DFT results

rhombohedral ScAlN₂ in R3̄m, No. 166, neutral native nitrogen interstitial (Nᵢ), 32-atom cell, from the pure elements / PBEsol (remark: doubtful: it includes the strain energy of another functional's geometry) / defect formation enthalpy ΔHf: 3.4 eV
triclinic Ca₄Zr₄S₁₁O in P1, No. 1 / PBE / volume per atom: 22 Å^3/atom
TiTaC2 in R-3m, (10-10) surface, 5.4 Å film / PBE (remark: doubtful: it includes the strain energy of another functional's geometry) / surface energy γ: 3.9 J m-2
orthorhombic MgScGaO₄ in Imma, No. 74, neutral missing gallium atom (VGa), 28-atom cell, from the pure elements / rSCAN (remark: doubtful: it includes the strain energy of another functional's geometry) / defect formation enthalpy ΔHf: 9.3 eV
tetragonal AlTaO₄(100) surface in I4̄m2, No. 119, 5.7 Å film / HSE06@PBE / calculated Eg (direct): 3.905 eV
monoclinic MgTiO₃ in C2/m, No. 12 / PBE / minimum nearest-neighbour distance: 1.811 Å
orthorhombic V₂TaMoSi₄ in Pmm2, No. 25, zirconium dopant on a vanadium site (Zr_V) (next to 6 Si, 4 Ta and 2 V), 25% Zr / RPBE / electronic density of states near the Fermi level (within about 0.4 eV): 0.575 states/eV per atom
monoclinic TiSiN₂O in Cm, No. 8 / PBE / volume per atom: 13 Å^3/atom
rhombohedral InGaO₃ in R3̄, No. 148 / PBEsol / modulus of rigidity (Hill average): 74.51 GPa / Young's modulus (Voigt–Reuss–Hill average): 197.6 GPa / stiffness matrix element C11: 322.7 GPa / stiffness matrix element C12: 159.8 GPa / stiffness matrix element C13: 120.0 GPa / stiffness matrix element C33: 271.5 GPa
Fe2Co5 in C2/m, (100) surface, 4.1 Å film / PET-OMat-S (machine-learned potential) / surface energy γ: 2.3 J m-2
kesterite Cu₂ZnSnSe₄ in I4̄, No. 82, cadmium dopant on a copper site (CdCu) (site 1 of 2), under +2.4% of biaxial strain in the (001) plane, 1 in 8 / PBEsol / cell parameter a: 5.802 Å / c-axis lattice parameter: 11.19 Å / average bond length at the dopant site (4 nearest neighbors): 2.622 Å / volume change per atom: 2.020 %
rhombohedral PbCdSeTe in R3m, No. 160, neutral antisite selenium on the tellurium sublattice (SeTe), under +3% of biaxial strain in the (0001) plane (on the ordered crystal's own axes), 28-atom cell / HSE06@PBE / calculated max. energy gap near EF: 0.568 eV / calculated ε(lowest unoccupied) − ε(highest occupied): 0.568 eV